| Formula | Symmetry | Case | Theory | Remark | Result |
|---|---|---|---|---|---|
| Al(CH₃)₃* + RhCl(CO)₂* → Al(CH₃)₃Cl* + Rh(CO)₂* on Rh(100) | - | - | RPBE//rev-vdW-DF2 | DFT didn't follow the whole path; the top lies below the separated reactants or products | E_a relative to separately adsorbed reactants 0.09 eV |
| splitting of Si₃H₈* into SiH₃SiH₂* and SiH₃* on the silicon-terminated (10-12) face of TaSi₂ already carrying 7.9 adsorbed bromine atoms per square nanometer | - | lateral cell area: 1.53 nm² | rev-vdW-DF2 | this method missed its lab check on clean surfaces' barriers; the surface itself rearranges; an adsorbed state may be short-lived; the layer has a lower arrangement that the search missed; the layer rearranges into a higher form than its reference, and a lower one may exist; may include a further rebuilding of the surface; only an estimate, as no saddle converged | reverse barrier referenced to the products adsorbed separately 1.16 eV |
| tetragonal (P42/nmc) HfO₂ co-doped with 12.5 at.% Y and 6.25 at.% W (cation basis) | - | σ = 0, single SQS configuration, Hf₂₆Y₄W₂O₆₄ | DFT-PBEsol | not checked against measurements; the tetragonal cell is distorted, and is tetragonal only on average | mean high-frequency relative permittivity 5.19 |
| OH-terminated m-ZrO₂(-111) (4.5 bridging OH nm⁻²) | - | C atom (bonded to H, C and N; 1.6 Å above the adsorbate-free surface's top heavy atom) of intact adsorbed imidazole, surface coverage 0.75 nm⁻² | PBEsol ΔSCF on r2SCAN+rVV10 geometries | not checked against measurements | core-level C 1s binding-energy shift (relative to C bonded to H, C and N in gaseous imidazole, 1.37 and 1.37 Å from its heavy neighbours) -0.31 eV |
| (101) surface of α-cristobalite SiO₂ with 4.9 Q³ silanols/nm² | - | band of the rock of CH3 bonded to Si (mixed with the antisymmetric Si-C stretch of CH3 bonded to Si; the 2nd highest in wavenumber of 3 such; 2 modes per cell) at the reacting site before the step O-SiMe3* + SiH(NMe2)3 → O-SiH(NMe2)2* + SiMe3(NMe2) (earlier: SiMe3(NMe2) binds at O-H and loses NMe2 as HNMe2), A_cell = 1.6 nm² | r2SCAN+rVV10 | such values missed their lab check in r2SCAN+rVV10 | lowest harmonic frequency in the band 758 1/cm; harmonic vibrational frequency of the band's highest mode 767 1/cm |
| non-crystalline Si₃N₄ with surface concentrations [NH₂] = 4.3 nm⁻² and [NH] = 4.3 nm⁻² | - | etch step (*N)2SiF2 + HF(g) + H2O(g) → (*N)SiF3 + *NH + H2O(g) (HF breaking the Si-N back bond, with H2O as the proton's relay; once the site has reacted with 1 HF), 1.16 nm² slab cell, reaction at the Si with starting bonds of 1.59 and 1.60 Å to F and 1.71 and 1.73 Å to N, of which the 1.71 Å one is cleaved | RPBE//r2SCAN+rVV10 | not checked against measurements; a proton is already shared or passed in the adsorbed state; one patch of a glass that a learned potential made; one site of one small amorphous model; the surface is metastable, as it has a lower form | coadsorption energy E_coads of both reactant molecules (negative = bound) -0.55 eV |
| a-GaZnO (Ga:Zn = 1:1) | - | Zn atom (neighbours O at 1.91, 1.94, 1.97 and 2.47 Å; nearest metal Ga at 2.80 Å; 2.73 Å from the defect) at an O vacancy (charge +2; the missing O was bonded to 2 Ga and 1 Zn; nearest metals Ga at 2.0 Å, Ga at 2.4 Å, Zn at 2.7 Å, Ga at 3.5 Å and Ga at 3.7 Å) | HSE06 ΔSCF on r2SCAN geometries | not checked against measurements; a learned potential made the glass; without the cell's charged background, about 0.2 eV higher per unit of positive charge | ΔE_B(Zn 2p) with respect to the pristine-film Zn average 0.76 eV |
| a-GeSe₂ | - | reaction Ge-Se + HBr → Ge-Br + H-Se of one molecule with one Ge-Se bond, at one 2.51 Å bond picked as typical, with the attacked Ge bonded to 3 Se and 1 Ge, and the leaving Se to 3 Ge at angles of 105° and 111° to the bond | r2SCAN+rVV10 | this method missed its lab check on reaction energies; a learned potential made the glass | change in Gibbs free energy on reaction at 1 bar per gaseous species and 25 °C 0.52 eV; change in Gibbs free energy on reaction at 1 bar per gaseous species and 400 °C 1.06 eV; change in Gibbs free energy on reaction at 1 bar per gaseous species and 900 °C 1.74 eV |
| CO(ad) on a Mo(110) slab preloaded with 2.3 acac ligands per nm² | - | 1.75 nm² cell, acac: acetylacetonate | rev-vdW-DF2 | this method missed its lab check on clean surfaces; the layer has a lower arrangement that the search missed | chemisorption or physisorption energy (negative if bound) -2.01 eV |
| scission of surface-bound CCH₂CHCCCHCHC into surface-bound CCH₂CHCC and CHCHC on Ir(100) | - | - | harmonic transition-state theory on r2SCAN+rVV10//rev-vdW-DF2 | the same calculation in rev-vdW-DF2 missed its lab check on barriers | base-10 logarithm of the forward reaction rate constant in s⁻¹ at 200 °C -5.9; base-10 logarithm of the forward reaction rate constant in s⁻¹ at 300 °C -2.5; base-10 logarithm of the forward reaction rate constant in s⁻¹ at 400 °C -0.1; log10 of the reverse reaction rate per site in s⁻¹ at unit coverages and 300 °C -0.5 |
| shorted MIM capacitor with Pt(110) electrodes and a tetragonal (P42/nmc) ZrO₂(100) dielectric | - | 8 cation monolayers, lattice of the polar phase, pc indices, fourfold axis in the plane, pointing along the polar phase's long axis, fcc Pt pseudomorphically strained to the film, abrupt interfaces, one domain | PBEsol on r2SCAN+rVV10 geometries | the same calculation in HSE06 missed its lab check; the electrode is strained by up to 5.3%; an electrode reconstructed | electron barrier height averaged over both interfaces 1.65 eV; valence band offset to the electrode Fermi level, averaged over both interfaces 2.36 eV |
| Si on C's site near the interface of nitrided SiO2 on the polar faces of 4H-SiC | - | 3.1 Å into the 4H-SiC from interface 2, the C face, (000-1), of 4H-SiC against nitrided SiO2, at a site bonded to 4 Si | HISS | one site in one model; a metastable level in HSE06; includes a wider rearrangement of the stack; not converged with the cell's size; the same calculation in HSE06 missed its lab check | E(+4/+3) − E_V in terms of the 4H-SiC valence band edge 0.47 eV |
| θ-aluminum oxide | No. 12 | Mg_Al-Mg_Al, charge 0, spin 1, on the Al site with 6 O at a mean 1.93 Å and the Al site with 6 O at a mean 1.93 Å, about Ci symmetry, nucleus: Al with 4 O at 1.73 to 1.82 Å, 1.82 Å from the atom with the most spin, mean of 2 alike | r2SCAN on HSE06 geometries | the isotropic part lacks core polarization | a_iso(²⁷Al) -9.99 MHz; ²⁷Al anisotropic hyperfine constant b (A∥ = a + 2b) 0.47 MHz |
| single O vacancy in the near-interface region of an amorphous SiO₂/(-201)-oriented β-Ga₂O₃ structure | - | site 1.0 Å deep in the β-Ga₂O₃ layer from interface 1 | DFT-r2SCAN | one site in one model; a metastable level in HSE06; the same calculation in HSE06 missed its lab check | thermodynamic transition level ε(+2/+1) relative to the β-Ga₂O₃ VBM 1.68 eV; thermodynamic transition level ε(+1/0) relative to the β-Ga₂O₃ VBM 1.40 eV |
| isolated Sn atom on Cl–Si(111) with one Cl bonded to every outermost Si atom | - | - | r2SCAN+rVV10 | the adatom is metastable, as it's lower once it enters or rearranges the surface | nearest-neighbor Cl distance at the lowest-energy site 2.80 angstrom; height h at the preferred adsorption site, above the top atom of the clean surface 0.71 angstrom; unsigned Hirshfeld spin moment of the adatom in its ground-state adsorption site 0.00 μB |
| amorphous In-Zn oxide (In:Zn = 1:2) | - | H atom (of a hydroxyl; nearest O at 0.974 and 2.08 Å; its O has Zn at 2.07 Å (which has 4 O), In at 2.17 Å (5 O), Zn at 2.21 Å (4 O)) at an O vacancy holding two H (charge +2; as one H on metal and a hydroxyl; the missing O was bonded to 2 In and 2 Zn; nearest metals In at 2.1 Å, Zn at 2.1 Å, Zn at 2.4 Å, In at 2.8 Å and Zn at 3.0 Å) | DFT-r2SCAN | such values missed their lab check, which had only other elements; a learned potential made the glass | NQCC C_Q for ²H 0.270 MHz; quadrupolar asymmetry parameter η_Q 0.03 |
| rock-salt ZnO co-doped with 4.17 at.% Na and 4.17 at.% Al (cation basis) | - | σ = 0, single SQS configuration, Zn₄₄Na₂Al₂O₄₈ | DFT-r2SCAN | not checked against measurements | cell length a 4.266 angstrom |
| monoclinic hafnia | - | Lu_Hf-Ta_Hf, charge +1, spin 1/2, about C1 symmetry, nucleus: Lu with 7 O at 2.15 to 2.33 Å, part of the defect, 2.33 Å from the atom with the most spin | PBEsol on HSE06 geometries | the isotropic part lacks core polarization | Fermi contact hyperfine coupling of ¹⁷⁵Lu -14.0 MHz; anisotropic ¹⁷⁵Lu hyperfine constant b (A∥ = a + 2b) 0.98 MHz |
| aqueous Si-F bond hydrolysis in the halogen-etched Si model cluster Si(SiH₃)₃-F | - | neat H₂O, associative path, 2 added explicit H₂O | PBE0-D3(BJ)/SMD//B3LYP-D4 | this method missed its lab check; in ωB97M-V/SMD it lies below a neighboring minimum, so is no barrier from that side | relative Gibbs energy of TS2 (hydrogen transfer, 25 °C, separated reactants as zero) 69.8 kJ mol⁻¹ |
| bare, unpassivated (110) InP | - | O atom (in O3Ru; bonded to Ru, and to P and In of the surface) of reacted RuO4 (split into O3Ru (on In and P) and O (on In and P)), surface coverage 0.68 nm⁻² | PBEsol ΔSCF on r2SCAN+rVV10 geometries | its lab check passed, but had no case like this; other products may be lower | O 1s BE (vs. E_vac of the adsorbate-free surface, one-point calibration to experiment) 536.63 eV |
| a-WO₃ | - | reaction W-O + HBr → W-Br + H-O of one molecule with one W-O bond, at one 1.7 Å bond picked for a low transition state, with the attacked W bonded to 4 O, and the leaving O to 1 W | r2SCAN on r2SCAN+rVV10 geometries | the same calculation in r2SCAN+rVV10 missed its lab check on reaction energies; a learned potential made the glass; other bonds change too; its cells are open ones, with large voids; the search is unsure in glasses with a metal; the molecule splits at another bond first; the attacked bond doesn't fully break | ΔE_rxn (vs. free molecule + empty glass, negative = favourable) -0.99 eV |
| amorphous InGaZnO₄ | - | metal with a share of the trapped electrons at interstitial H (charge -1; with two electrons trapped on metals) | LAK ΔSCF on r2SCAN geometries | not checked against measurements; a learned potential made the glass; some sites may ionize in a larger cell; some sites aren't minima in HSE06; most sites include a lasting rearrangement of the glass; most sites are probably less stable than at charge +1 | In 3d XPS BE shift variability between sites where the probed atom is In (1 SD, n = 68) 0.28 eV; Zn 2p XPS BE shift variability between sites where the probed atom is Zn (1 SD, n = 24) 0.36 eV |
| the aqueous cleavage of the Si-H bond of Si(SiH3)3-H (a cluster model of silicon) by HF2⁻ | - | no further explicit waters, etchant at 1 mol/L, associative path | B3LYP-D4/C-PCM | this method missed its lab check; with so few waters the barrier may be far off | Gibbs energy change at 25 °C on going from the structure at the foot of the ωB97M-V barrier to the one at its top 85.0 kJ mol⁻¹ |
| hexagonal lanthana | - | N_O-N_O, charge +2, spin 1, on the O site with 6 La at a mean 2.73 Å and the O site with 4 La at a mean 2.39 Å, about Cs symmetry, nucleus: La with 6 O at 2.31 to 2.75 Å and 1 N at 2.70 Å, 2.7 Å from the atom with the most spin | DD-PBE0 on HSE06 geometries | the isotropic part lacks core polarization | ¹³⁹La isotropic hyperfine coupling constant 31.3 MHz; lanthanum-139 axial hyperfine parameter b (with A∥ = a + 2b) 7.16 MHz |